First-principles data

* substrate-free HfO2 film 8 cation layers thick, cut parallel to the (110) plane of the monoclinic P21/c crystal, with 1 × (3 O replaced by 2 N) on each face per 38 Å² cell: r2SCAN+rVV10 (remark: not checked against measurements) interlayer separation Δz between cation planes 1 and 2 (plane 1 at the surface, two-face average) 1.351 angstrom, interlayer separation Δz between cation planes 2 and 3 (plane 1 at the surface, two-face average) 2.131 angstrom, interlayer separation Δz between cation planes 3 and 4 (plane 1 at the surface, two-face average) 1.483 angstrom, interlayer separation Δz between cation planes 4 and 5 (plane 1 at the surface, two-face average) 2.132 angstrom
* unsupported (101) nanosheet comprising 10 cationic layers of orthorhombic Pca21-Hf0.5Zr0.5O2, polar axis c, Hf and Zr in alternate planes, bare: r2SCAN+rVV10 (remark: not checked against measurements) cation sublattice layer spacing L1–L2 (L1 at the positive face of the polarization P) 1.347 angstrom, cation sublattice layer spacing L2–L3 (L1 at the positive face of the polarization P) 2.060 angstrom, cation sublattice layer spacing L3–L4 (L1 at the positive face of the polarization P) 1.716 angstrom, cation sublattice layer spacing L4–L5 (L1 at the positive face of the polarization P) 1.852 angstrom, cation sublattice layer spacing L5–L6 (L1 at the positive face of the polarization P) 1.834 angstrom, cation sublattice layer spacing L6–L7 (L1 at the positive face of the polarization P) 1.822 angstrom
* substrate-free ZrO2 film 6 cation layers thick, cut parallel to the (100) plane of the monoclinic P21/c crystal, bare: r2SCAN+rVV10 (remark: not checked against measurements) interlayer separation Δz between cation planes 1 and 2 (plane 1 at the surface, two-face average) 2.215 angstrom, interlayer separation Δz between cation planes 2 and 3 (plane 1 at the surface, two-face average) 2.810 angstrom, interlayer separation Δz between cation planes 3 and 4 (plane 1 at the surface, two-face average) 2.257 angstrom